According to ωB97M-V//ωB97X-D3(BJ), S⁻ formation from gas-phase InS by electron attachment with loss of atomic In (remark: not checked against measurements) has a minimum energy thermochemically required for the reaction at 0 K of 0.88 eV. At the rev-vdW-DF2 with spin-orbit coupling level, a 6-layer stack of H-MoTe2 in AbA BcB CaC AbA BcB CaC stacking (stacking listed bottom to top, anions in uppercase) (remark: not checked against measurements) shows a VBM at K relative to the vacuum level above of -4.956 eV, a projected weight of the highest-energy valence band state on layer 1 from the bottom of 0.00 %, a projected weight of the highest-energy valence band state on layer 2 from the bottom of 0.00 %, a projected weight of the highest-energy valence band state on layer 3 from the bottom of 0.00 %, a projected weight of the highest-energy valence band state on layer 4 from the bottom of 0.00 % and a projected weight of the highest-energy valence band state on layer 5 from the bottom of 2 %. According to r²SCAN + T-matrix and Boltzmann transport, P on In's site in ZnInGaO4 (space group R3m) (ordered model, charge +2, no free-carrier scattering, 1e20 defects/cm³) (remark: this method missed its lab check on dopants that give free carriers; the defect's scattering is probably a little low; the real, disordered material conducts heat much less well) has a mode-averaged phonon-defect scattering rate at 0.5 THz with only the interatomic force constants (IFCs) perturbed of 0.021 ns⁻¹, a mode-averaged phonon-defect scattering rate at 1 THz with only the interatomic force constants (IFCs) perturbed of 0.34 ns⁻¹, a mode-averaged phonon-defect scattering rate at 1.5 THz with only the interatomic force constants (IFCs) perturbed of 1.9 ns⁻¹, a mode-averaged phonon-defect scattering rate at 2 THz with only the interatomic force constants (IFCs) perturbed of 8.2 ns⁻¹, a mode-averaged phonon-defect scattering rate at 3 THz with only the interatomic force constants (IFCs) perturbed of 84 ns⁻¹ and a mode-averaged phonon-defect scattering rate at 4 THz with only the interatomic force constants (IFCs) perturbed of 89 ns⁻¹. At the hybrid DFT (HSE06) level, a Si dangling bond (backed by three C) with added O near the interface of SiO2 on the polar faces of 4H-SiC (0.8 Å into the 4H-SiC from interface 1, the Si face, (0001), of 4H-SiC against SiO2) (remark: one site in one model) shows a M_tot (spin) for charge state 0 of 1 Bohr magnetons, a shortest interatomic distance from the O atom to a bonded neighbour, Si, charge state 0 of 1.63 Å, a net atomic charge on the O atom from IAO population analysis, charge state 0 of -0.56 e and a maximum on-site spin moment from Hirshfeld partitioning, on O, charge state 0 of 0.71 Bohr magnetons. According to HSE06 on r²SCAN geometries, antimony-doped 4H-SiC (P6_3mc) with [Sb_Si] = 7.6×10²⁰ cm⁻³ (1.56% of that sublattice) (ordered array of neutral impurities on hexagonal (h) sites, 4 nearest-neighbor C, pure host's r2SCAN lattice, local symmetry 3m, spin-orbit coupling neglected) (remark: this method missed its lab check; another form is close in energy, and other methods may prefer it) has a computed change in E_g with doping (host-like valence edge to host-like conduction edge) of -0.047 eV. According to DFT (r2SCAN), Cr on Ti's site in cubic SrTiO3 (space group Pm-3m) has a m_loc(Cr), q = -1, PAW-sphere projection of 2.51 Bohr magnetons. At the PBEsol on rescaled r²SCAN geometries level, a freestanding nanowire (growth direction [100], diameter 0.47 nm) of titanium disilicide (space group Fddd) (axes chosen so that a < b < c, 6-atom Ti2Si4 repeat unit) (remark: partly reconstructed from the ideal cut; another spin state competes) shows a maximum atomic magnetic moment of 1.07 Bohr magnetons, a lowest site magnetic moment (largest moment taken as positive) of -0.02 Bohr magnetons and a signed sum of atomic magnetic moments in the 6-atom cell of 1.54 Bohr magnetons. At the a collision-limit estimate on CCSD(T)//PBE0-D3(BJ) level, the gas-phase reaction PMe2Et → PMe2 + Et (remark: not checked against measurements) shows a log10 of the upper limit to the high-pressure-limit rate constant (s⁻¹) at 200 °C of -13.0, a log10 of the upper limit to the high-pressure-limit rate constant (s⁻¹) at 300 °C of -7.3 and a log10 of the upper limit to the high-pressure-limit rate constant (s⁻¹) at 400 °C of -3.3. At the DFT (r2SCAN) level, the recoil ejection of Se from the surface of WSe2 monolayer (T = 0 K, cell area A = 1.51 nm², outward recoil ⊥ surface, outermost Se bound to 3 substrate W atoms) (remark: not checked against measurements) shows an energy cost of removing a neutral selenium atom with all atomic positions fixed of 5.82 eV. According to HSE06-D3(BJ)//r²SCAN+rVV10, the reaction Hf(CH3)* + Cl* + CH4(g) → Hf(CH3)2* + HCl(g) at a top Hf atom (originally bonded to 4 O and 3 Cl) on chlorinated monoclinic HfO2(-111), with 9.2 Cl per nm² (1.31 nm² cell) (remark: not checked against measurements; includes the strain of a crowded layer; may include a rearrangement of the surface) has a ligand-uptake reaction energy of 2.15 eV. At the transition-state theory on PBEsol level, a lone Ru adatom on a coherently strained 2 ML Ru overlayer on Cu(111) (remark: not checked against measurements; a lower route may have been missed; the adatom is partly embedded, or the surface buckles under it; probably depends on the cell's size; functionals disagree on its spin; the added element's arrangement is assumed; the prefactor is assumed, and may be tenfold off) shows an adatom hop rate per path along the easy diffusion direction at 25 °C of 18 s⁻¹, an adatom hop rate per path along the easy diffusion direction at 100 °C of 4800 s⁻¹, an adatom hop rate per path along the easy diffusion direction at 250 °C of 2.9e+06 s⁻¹ and an adatom hop rate per path along the easy diffusion direction at 400 °C of 1.1e+08 s⁻¹. At the binary-encounter-Bethe (BEB) theory on Hartree-Fock orbitals with an ωB97M-V threshold level, gaseous MgH(OH) (name: hydrido(hydroxo)magnesium) (remark: not checked against measurements) shows an electron-impact total ionization cross section (TICS) at 100 eV of 4.77 Å², an electron-impact total ionization cross section (TICS) at 200 eV of 3.72 Å², an electron-impact total ionization cross section (TICS) at 500 eV of 2.17 Å² and an electron-impact total ionization cross section (TICS) at 1000 eV of 1.31 Å².